Calculated properties

compound & space group & case & functional & remark & result \\
\hline
cubic diamond (carbon) & - & substitutional Be paired with substitutional As (BeC–AsC), lowest-energy structure taken separately for each charge & DFT-r2SCAN & - & (0/1-) charge transition level above the VBM 1.68 eV; pressure coefficient of the (0/-1) transition level relative to the valence band maximum 6 meV/GPa; d(E_C − E_T)/dp, 0/-1 level -1 meV/GPa \\
gas-phase dissociative electron attachment e⁻ + CoCp(PF3) → Co(PF3) + Cp⁻ & - & - & PBE0-D3(BJ)//ωB97X-D3(BJ) & not checked against measurements & thermochemical threshold E_th(0 K) 2.32 eV \\
Ga-Zn-O in the amorphous phase (Ga:Zn at. ratio 1:1) & - & O atom (bonded to 1 Ga and 3 Zn at 1.86 to 2.01 Å), sample 8, generated by quenching, no defect introduced & r2SCAN with semicore states & such values missed their lab check; a learned potential made the glass; the sign means little, as η is near 1 & ¹⁷O C_Q 2.41 MHz \\
amorphous In-Ga oxide (In:Ga = 2:1) & - & O atom (neighbours Ga at 1.91 Å (which has 6 O), Ga at 1.93 Å (5 O), In at 2.16 Å (5 O)), defect-free, quenched sample 2, 1 eV broadening, energy scale calibrated to ZnO's measured peak & LAK with a full core hole on r2SCAN geometries & not checked against measurements; a learned potential made the glass & X-ray absorption cross-section σ at O K-edge peak 1 of 2 0.83 Mb; maximum cross-section σ_max of O K-edge absorption peak 2 of 2 1.03 Mb \\
HfO2 & Pca21 & C on O's site next to F on O's site, charge +1, at a 3-fold site of O, C1 symmetry, atom: the defect's F, with 3 Hf and 2 O as neighbours & DFT-r2SCAN & the structure may be metastable in r2SCAN & highest single-atom vibrational wavenumber with all other atoms frozen 447 cm⁻¹; Einstein wavenumber along the intermediate principal axis (all other atoms fixed) 306 cm⁻¹; Einstein wavenumber along the softest principal axis (all other atoms fixed) 240 cm⁻¹ \\
quartz-type germanium dioxide & - & P substitutional on Ge paired with an Al substitutional on Ge (PGe–AlGe), in the q = 0 charge state & DFT-r2SCAN & - & Bader charge on a single O atom at 0.6 Å from the defect centre -1.57 e; Bader charge on a single O atom at 2.1 Å from the defect centre -1.45 e; Bader charge on a single O atom at 2.3 Å from the defect centre -1.40 e; Bader charge on a single O atom at 2.6 Å from the defect centre -1.45 e; Bader charge on a single O atom at 2.7 Å from the defect centre -1.40 e; Bader charge on a single O atom at 2.8 Å from the defect centre -1.45 e \\
In-Zn-O in the amorphous phase (In:Zn at. ratio 1:5) & - & 12 O atoms (those within 4 Å of the defect) at interstitial H (charge -1; as H on metal; nearest metals Zn at 1.7 Å, Zn at 1.7 Å, Zn at 1.9 Å, Zn at 3.1 Å and Zn at 3.2 Å) & DFT-r2SCAN & not checked against measurements; a learned potential made the glass; usually not the lowest form at this charge; without the cell's charged background, about 0.2 eV higher per unit of positive charge & average O 1s XPS binding-energy shift (initial-state approximation, referenced to the same atoms without the defect) 0.18 eV \\
reconstructed alpha-cristobalite SiO₂(101) slab with NH₂, 4.9 HCl per nm² adsorbed & - & simulation cell with a 1.63 nm² cross-section parallel to the surface & r2SCAN+rVV10 & the surface is metastable, as it has a lower form & valence band edge of the top half of the slab, referenced to the vacuum level -7.08 eV; LUMO level of the upper half of the slab relative to vacuum -2.14 eV \\
gaseous TaS2 & - & name: tantalum disulfide & G0W0@ωB97X-D3(BJ)//ωB97X-D3(BJ) & not checked against measurements & vertical ionization energy from occupied level 1 (counted from the HOMO, degenerate levels as one) 8.4 eV; vertical ionization energy from occupied level 2 (counted from the HOMO, degenerate levels as one) 9.0 eV; vertical ionization energy from occupied level 3 (counted from the HOMO, degenerate levels as one) 10.0 eV; vertical ionization energy from occupied level 4 (counted from the HOMO, degenerate levels as one) 10.2 eV; vertical ionization energy from occupied level 5 (counted from the HOMO, degenerate levels as one) 10.6 eV; vertical ionization energy from occupied level 6 (counted from the HOMO, degenerate levels as one) 10.9 eV \\
reactant-side complex in the gas-phase protolytic ligand exchange MoBr₄ + (CH₃)₂NNH₂ → Mo(CH₃N(CH₃)NH)Br₃ + HBr & - & triplet multiplicity & PBE0-D3(BJ)//ωB97X-D3(BJ) & not checked against measurements & relative enthalpy ΔH at 298 K (isolated reactants taken as zero) -101.9 kJ mol⁻¹ \\
COOH adsorbed on Mo(321) precovered with 3.6 N(CH3)2 per nm² & - & 1.11 nm² cell & rev-vdW-DF2 & - & d_min(O–Mo), adsorbate O to surface Mo 2.17 Å; d_min(C–Mo), adsorbate C to surface Mo 2.11 Å; longest O–C bond in the adsorbed species 1.36 Å; d(O–H) in the adsorbate 0.98 Å \\
H interstitial near the interfaces of a Hf₀.₅Zr₀.₅O₂/SiO₂/Si(001) gate stack & - & 3.1 Å into the amorphous Hf0.5Zr0.5O2 from interface 2, the first interface of SiO2 with Hf0.5Zr0.5O2, bonded to 1 O at charge +1, bonded to 2 Hf + 1 Zr at charge -1 & HISS & one site in one model; a metastable level in HSE06; the H stays a proton, with its electrons on the stack's own atoms; the same calculation in HSE06 missed its lab check & thermodynamic transition level ε(0/-1) relative to the Si valence band maximum 1.00 eV \\
Ge (germanium) & - & C-vacancy complex (VGe–CGe), at the measured lattice, charge -2, spin 1, about Cs symmetry, nucleus: Ge with 4 Ge at 2.44 to 2.48 Å, 3.55 Å from the atom with the most spin, mean of 2 alike & DD-PBE0 on HSE06 geometries & - & atomic spin population (Voronoi partitioning) 0.040 electrons \\
tetragonal HfSiO₄ (hafnium silicate) & I4₁/amd & Cu substitutional on Hf (CuHf), charge +1, spin 2, about C1 symmetry, nucleus: O with 1 Si at 1.63 Å, 1 Cu at 1.97 Å and 1 Hf at 2.28 Å, 1.97 Å from the atom with the most spin & DFT-HSE06 & a lower, rearranged state exists; the sign means little, as η is near 1 & C_Q(¹⁷O) 4.80 MHz; EFG asymmetry parameter η 0.90 \\
tetragonal Ta₄N₅ & I4/m & diffusion of interstitial B & r2SCAN+rVV10 on rescaled r2SCAN geometries & not checked against measurements; the barrier for three-dimensional diffusion is at rougher settings; one hop wasn't confirmed by a DFT saddle, so a barrier may be higher; a lower path may have been missed & migration energy for three-dimensional diffusion excluding zero-point energy 3.61 eV; E_m for 3D diffusion (incl. r2SCAN ZPE) 3.58 eV \\
the gas-phase dissociative ionization e⁻ + V(NtBu)Br3 → V(NtBu)Br2⁺ + Br + 2 e⁻ & - & - & r2SCAN-D4//ωB97X-D3(BJ) & not checked against measurements & thermochemical threshold E_th(0 K) 11.30 eV \\